Simulation summary

At the HSE06 level, PdAgK2Cl5 in P4/mmm shows a formation energy of -1.3 eV/atom.
According to r2SCAN, Na2ZrI6 in P-31m has a formation energy of -1.2 eV/atom.
According to r²SCAN+rVV10, LaSbPo in P21/m has a formation energy of -1.3 eV/atom.
According to r2SCAN, Sr2MgWN4 in I-4 has a formation energy of -1.1 eV/atom.
According to PBE, Hg2Mg2K in I4/mmm has a formation energy of -0.2 eV/atom.
At the HSE06 level, NbNaSe2 in P63/mmc shows a formation energy of -1.2 eV/atom.
According to r2SCAN, Lu2ZnS4 in Pnma has a formation energy of -1.9 eV/atom.
According to r²SCAN+rVV10, PtLi2Se2 in Immm has a formation energy of -0.8 eV/atom.